Q: What does r2SCAN give for trigonal AsBiHg in P3m1?
A: The shear modulus μ is 10 GPa and the modulus of elasticity is 25 GPa.

Q: What does r2SCAN give for tetragonal BaLaO6Ti2 in P4/mmm?
A: The shear modulus μ is 106 GPa and the modulus of elasticity is 268 GPa.

Task: estimate the r2SCAN result for monoclinic Ge2Pd5Tb2 in C2/m.
Answer: shear modulus μ 46 GPa and modulus of elasticity 123 GPa

Task: estimate the PBEsol result for Ba2TiO4 in P21/c.
Answer: shear modulus μ 31 GPa and modulus of elasticity 82 GPa

Task: estimate the r2SCAN result for monoclinic Al3V2 in C2/m.
Answer: shear modulus μ 96 GPa and modulus of elasticity 234 GPa

Q: What does r2SCAN+rVV10 give for trigonal CV2 in P-3m1?
A: The shear modulus μ is 99 GPa and the modulus of elasticity is 261 GPa.

Q: What does r2SCAN give for WC-type NNb?
A: The shear modulus μ is 225 GPa and the modulus of elasticity is 551 GPa.
In experiments on NNb (hexagonal), the Young's modulus is 480 GPa. In experiments on NNb (phase not stated), the shear modulus is 156 GPa (isotropic average).

Q: What does r2SCAN+rVV10 give for triclinic AgCd3InS5 in P1?
A: The shear modulus μ is 15 GPa and the modulus of elasticity is 41 GPa.

Task: estimate the r2SCAN result for Gd3CoAl3Si2 in P-62m.
Answer: shear modulus μ 73 GPa and modulus of elasticity 175 GPa

Q: What does r2SCAN give for Ba3Rh7B2 in R-3m?
A: The shear modulus μ is 42 GPa and the modulus of elasticity is 112 GPa.

Q: What does r2SCAN give for rhombohedral B6C3CeTh2 in R-3m?
A: The shear modulus μ is 127 GPa and the modulus of elasticity is 304 GPa.

Q: What does r2SCAN give for rhombohedral La3Pd2Rh7 in R-3m?
A: The shear modulus μ is 47 GPa and the modulus of elasticity is 128 GPa.